{"formula": "clean monoclinic HfO2(-111) surface", "case": "one impact of a neutral 25 eV Cl atom, incident along the normal, aimed at a point 0.1 Å from the highest Hf atom, on a line that passes 1.69 Å from O at the top and 0.10 Å from Hf 0.9 Å below the top, slab at 0 K", "xc": "r2SCAN molecular dynamics", "remark": "not checked against measurements; one trajectory, not a mean", "number of broken bonds remaining in the slab": 0.00}